DFT results

Al(acac)I adsorbed on Al/Rh-terminated RhAl(110), acac: acetylacetonate | rev-vdW-DF2 (remark: a pose with a barely broken bond is lower; some starts fell apart, so it may be short-lived) | nearest surface Rh distance from adsorbate Al 2.37 Å | nearest surface Rh distance from adsorbate I 2.85 Å | longest carbon-carbon bond length in the adsorbate 1.49 Å | length of the Al–O bond in the adsorbed state 1.83 Å | length of the C–O bond in the adsorbed state 1.30 Å | length of the Al–I bond in the adsorbed state 2.70 Å